1. elpasolite Rb2NaAlF6 (Fm-3m): r2SCAN0 net magnetic moment μ 0.0 μ_B/atom